Calculated properties

| formula | symmetry | case | functional | remark | result | expt. |
|---|---|---|---|---|---|---|
| Zr3GeO8 | No. 121 | point defect Li_{Zr} (8-fold site), substituted fraction x = 1/6 | r2SCAN meta-GGA | - | cell length a 5.103 Å; c-axis lattice parameter 10.11 Å; mean dopant–neighbour distance over the 8 closest atoms 2.296 Å; change in average atomic volume -0.240 % | - |
| CdHg3Te4 | No. 115 | point defect Au_{Hg} (site 2 of 2), substituted fraction x = 1/12 | HSE06 hybrid DFT | - | theoretical occupied-unoccupied gap 0.000 eV | - |
| SrY4Pt4 | C2/m | - | PET-OMAD-S (machine-learned potential) | - | Voigt–Reuss–Hill shear modulus 25.11 GPa; Young's modulus (Voigt–Reuss–Hill average) 66.51 GPa; Γ-point frequency of the computational cell's topmost phonon branch 182.6 1/cm; VRH Poisson's ratio 0.324; aggregate compressional wave velocity VP 3.258 km/s; transverse sound velocity vt of the polycrystalline aggregate 1.661 km/s | - |
| Hf4ZrSe10 | No. 12 | 2D form, 2-layer | HISS | - | theoretical VBM–CBM gap 1.50 eV | - |
| Zr4Ti3N7 | No. 2 | point defect V_{Ti} (q = 0) (site 2 of 2), 28-atom cell, chemical potentials of the pure elements | r2SCAN meta-GGA | - | defect formation energy 2.91 eV | - |
| wurtsalt ZnZrN2 | P3m1 | Ge substituting for N (6-fold site), 1 in 18 | AM05 | - | net spin magnetisation per cell 0.999 μB; max. atomic spin moment ms 0.264 μB | - |
| orthorhombic CaZrO3 | Pnma | Er substituting for Ca, 1 in 8 | r2SCAN meta-GGA | doubtful | theoretical largest energy gap near the Fermi level 2.147 eV | - |
| KVCl6 | F-43m | W substituting for V, 1 in 4 | MACE-MPA-0 (machine-learned potential) | - | substitution energy E_sub 0.17 eV | - |
| Pd3Se4 | P-1 | S substituting for Se (5-fold site), 1 in 20 | r2SCAN meta-GGA | doubtful: it includes the strain energy of another functional's geometry | substitution energy E_sub 0.16 eV | - |
| Mg2IrZn2 | No. 15 | (001)-oriented surface, slab thickness = 9.9 Å | HSE06 hybrid DFT | - | vacuum work function 3.91 eV | - |
| HgZn5Te6 | No. 156 | point defect Zn_{i} (q = 0), 36-atom cell, chemical potentials of the pure elements | DFT (PBEsol) | doubtful: a label or description may not fit the structure that was computed | defect formation energy 0.99 eV | - |
| In3GaSe2S2 | No. 156 | - | r2SCAN+D3(BJ) | - | cell length a 3.873 Å; c-axis lattice parameter 32.91 Å | - |
| SrCaMnO4 | No. 107 | point defect Mn_{Sr} (q = 0), 28-atom cell, chemical potentials of the pure elements | TM | doubtful: it includes the strain energy of another functional's geometry | defect formation energy 4.50 eV | - |
| Y2O2BrI | No. 99 | 2D form, 2-layer | rVV10 | - | theoretical VBM–CBM gap 3.19 eV | - |
| Y3Au2Zn | No. 123 | (110)-oriented surface, slab thickness = 10.1 Å | r2SCAN meta-GGA | - | vacuum work function 3.45 eV | - |
| cubic TaC | - | - | DFT (PBEsol) | - | cell length a 4.444 Å; ρ 14.60 g/cm^3; nearest-neighbor distance averaged over all atoms 2.222 Å; mean nearest-neighbour (NN) distance of tantalum for a coordination number of 6 2.222 Å | a = 4.446 Å (NaCl type (B1)), density = 14.5 g/cm³ (cubic, 293 K) |